Computed values

Calculations on the etch step (*Si)2(*SiF)SiF + H2O(g) → (*Si)2SiF(OH) + *SiHF (H2O breaking the Si-Si dimer bond) on Si(100)-2×1 with the dangling bond of every dimer atom saturated by one F (1.18 nm² cell) with transition-state theory on HSE06-D3(BJ)//r2SCAN+rVV10 with a ωB97M-V cluster correction (remark: r2SCAN+rVV10 missed its lab check on barriers) yield a log10 of the rate of crossing the barrier in s⁻¹ (from the gas at 1 Torr, per free site, 25 °C) of -9.4, a log10 of the rate of crossing the barrier in s⁻¹ (from the gas at 1 Torr, per free site, 250 °C) of -4.4, a log10 of the rate of crossing the barrier in s⁻¹ (from the gas at 1 Torr, per free site, 600 °C) of -1.6, a log10 of the rate constant of crossing the barrier in s⁻¹ (from the adsorbed state, 25 °C) of -6.8, a log10 of the rate constant of crossing the barrier in s⁻¹ (from the adsorbed state, 250 °C) of 1.2 and a log10 of the rate constant of crossing the barrier in s⁻¹ (from the adsorbed state, 600 °C) of 5.4. With transition-state theory on ωB97M-V//r2SCAN+rVV10, we obtain for the etch step (*O)3SiH + H2O(g) → (*O)2SiH(OH) + *OH (H2O breaking the Si-O back bond) on α-cristobalite SiO2(101) with 4.9 single silanols per nm² (1.63 nm² cell) (remark: r2SCAN+rVV10 missed its lab check on barriers) a log10 of the rate of crossing the barrier in s⁻¹ (from the gas at 1 Torr, per free site, 25 °C) of -19.3, a log10 of the rate of crossing the barrier in s⁻¹ (from the gas at 1 Torr, per free site, 250 °C) of -10.2, a log10 of the rate of crossing the barrier in s⁻¹ (from the gas at 1 Torr, per free site, 600 °C) of -5.2, a log10 of the rate constant of crossing the barrier in s⁻¹ (from the adsorbed state, 25 °C) of -18.5, a log10 of the rate constant of crossing the barrier in s⁻¹ (from the adsorbed state, 250 °C) of -5.4 and a log10 of the rate constant of crossing the barrier in s⁻¹ (from the adsorbed state, 600 °C) of 1.6.